When a (1 0 0) slab of tetragonal Co1 Fe3 in P4/nmm (4.2 Å film) is calculated with HSE06 hybrid DFT, the calculated band gap is 0.0 eV.
We ran WC on rhombohedral Mg2 Ni3 Si1 in R-3m and found that its density of states within about 0.4 eV of the Fermi level is 0.444 states/eV per atom.
When F substituting for Cl in a sheet of Cd1 Cl1 I1 (1 in 12) is calculated with HSE06 hybrid DFT (remark: doubtful), the electron affinity is 3.2 eV.
We ran r2SCAN meta-GGA on tetragonal Ge2 Pd1 Ru1 Sr1 in I-4m2 and found that its density of states within about 0.4 eV of the Fermi level is 0.370 states/eV per atom.
When a (11-20) slab of trigonal C1 Hf2 N2 V1 in P3m1 (7.9 Å film) is calculated with r2SCAN meta-GGA, the density of states within about 0.2 eV of the Fermi level is 0.345 states/eV per atom.
When orthorhombic ordered Mg0.25Zn0.75O in Cmcm is calculated with DFT (PBEsol), the formation energy is -1.7 eV/atom.
When a (1 1 0) slab of monoclinic ordered PbS0.6Se0.4 in C2/m (8.0 Å film) is calculated with r2SCAN+SOC, the electron affinity is 3.9 eV.
When Hf substituting for Sn in ZrSnS2Se2 in P-3m1 (1 in 4) is calculated with B3LYP, the calculated widest gap near the Fermi level is 0.747 eV and the calculated gap between filled and empty levels is 0.747 eV.
When Cl substituting for O (site 6 of 8) in monoclinic Hf2 O8 Ti1 W1 in Pm (1 in 16) is calculated with DFT (PBEsol) (remark: doubtful), the substitution energy is 3.4 eV.
We ran PET-MAD-S 1.6 (machine-learned potential) on Li2TlAsI6 in R-3 and found that its lowest optical phonon at the zone centre (negative if imaginary) is 25.09 cm⁻¹.
When Sb substituting for Ge (site 5 of 5) in monoclinic Ge5 Sn1 in P21 (1 in 20) is calculated with DFT (PBEsol), the substitution energy is 0.2 eV.
When a (1 0 0) slab of tetragonal Cr4 Mo1 in I4/m (6.5 Å film) is calculated with r2SCAN+rVV10, the density of states within about 0.2 eV of the Fermi level is 1.141 states/eV per atom.
When Zr substituting for Ta in cubic Ta3 W5 in Im-3m (1 in 12) is calculated with DFT (PBEsol), the density of states within about 0.4 eV of the Fermi level is 0.596 states/eV per atom.
When the (010) surface of Ge3Se2Te in P21/m (6.1 Å film) is calculated with HISS, the calculated smallest direct gap is 1.094 eV.
We ran r2SCAN+D3(BJ) on a (0 1 0) slab of orthorhombic Ga2 Pd1 Y1 in Cmcm (5.0 Å film) and found that its density of states within about 0.2 eV of the Fermi level is 0.653 states/eV per atom.
We ran r2SCAN meta-GGA on hexagonal Bi1 F1 S1 in P63mc and found that its volume is 22 Å³/atom.
We ran DFT (PBEsol) on trigonal Ca2 Cl2 Te1 in P-3m1 and found that its lowest optical phonon at the zone centre (negative if imaginary) is 109.2 cm⁻¹.
When Y substituting for La (next to 8 Ag and 6 La) in tetragonal Ag3 La5 in P4/mmm (1 in 20) is calculated with r2SCAN+SOC, the density of states within about 0.4 eV of the Fermi level is 1.137 states/eV per atom.
We ran PBEsol+SOC on a (1 0 0) slab of tetragonal Sb1 Se1 U1 in P4/nmm (4.1 Å film) and found that its surface energy is 0.8 J/m2.
When Sn substituting for Pb in PbCd3SSe3 in Pmm2 (1 in 4) is calculated with HSE06 hybrid DFT (remark: doubtful: it includes the strain energy of another functional's geometry), the substitution energy is 0.5 eV.
We ran PET-OMAD-S (machine-learned potential) on rhombohedral Se3 Ti2 in R-3c and found that its formation energy is -1.2 eV/atom.
We ran HSE06 hybrid DFT on a neutral Ra vacancy defect in orthorhombic Ag2 Ra1 Se4 Sn1 in I222 (32-atom cell, from the pure elements) (remark: doubtful: it includes the strain energy of another functional's geometry) and found that its formation energy is 6.6 eV.
When Mg3Y3Zn2Al in P31m is calculated with r2SCAN meta-GGA, the lattice constant a is 7.640 Å and the lattice constant c is 4.110 Å.
We ran DFT-LDA on cubic Mo3 Ti1 in Fm-3m and found that its calculated band gap is 0.0 eV.
When a thin (100)-oriented layer of Pt1 Zn3 (about 8 Å thick) is calculated with DFT (PBEsol) (remark: doubtful), the work function is 4.6 eV.
When a neutral interstitial Li atom in rhombohedral ordered Sn0.1Si0.4Ge0.5 in R3m (30-atom cell, from the pure elements) is calculated with optB88-vdW (remark: doubtful: it includes the strain energy of another functional's geometry), the formation energy is 0.5 eV.
When Br substituting for Se (site 3 of 8) in trigonal Hf2 Se8 Sn1 Zr1 in P3m1 (1 in 24) is calculated with HSE06+D3(BJ) (remark: doubtful), the calculated widest gap near the Fermi level is 0.642 eV, the net spin moment of the cell is 0.500 μB and the largest spin moment on one atom is 0.117 μB.
When a (0 1 0) slab of monoclinic Cd1 Pb3 S1 Se3 in Cm (8.4 Å film) is calculated with HLE16, the ionization energy is 5.9 eV.
We ran r2SCAN+rVV10 on a (1 1 0) slab of orthorhombic Mo2 Ni1 Rh1 in Pmmm (6.6 Å film) and found that its work function is 5.0 eV.
When Lu substituting for Hf in monoclinic Ba2 Hf1 Se4 in P21/m (1 in 4) is calculated with r2SCAN meta-GGA, the calculated widest gap near the Fermi level is 2.194 eV and the calculated gap between filled and empty levels is 0.000 eV.
We ran DFT-LDA on a neutral Cs vacancy in Cs2TeI4 in I4/mmm (28-atom cell) and found that its net spin moment of the cell is 0.999 μB and its largest spin moment on one atom is 0.167 μB.
We ran r2SCAN+rVV10 on a (11-20) slab of trigonal ordered Cd0.5Hg0.5Te in P3m1 (6.9 Å film) and found that its electron affinity is 3.8 eV.